First-principles data

- amorphous In-Ga-Zn oxide (In:Ga:Zn = 3:1:2), O atom (bonded to 1 In and 2 Ga; 3.95 Å from the defect) at interstitial H (charge -1; as a hydroxyl; nearest metals Zn at 2.5 Å, Ga at 2.6 Å, Zn at 2.6 Å, Zn at 2.6 Å and In at 2.7 Å): r2SCAN (remark: such values missed their lab check; a learned potential made the glass; it may ionize in a larger cell; metals trap two of the electrons, and in HSE06 such forms are almost never as stable as charge +1; includes a lasting rearrangement of the glass) ¹⁷O quadrupolar coupling constant C_Q 6.16 MHz, EFG asymmetry parameter η 0.18
- the gas-phase dissociation H2NO → HNO + H: CCSD(T)//ωB97X-D3(BJ) (remark: not checked against measurements) bond strength (BDE, 0 K) 2.61 eV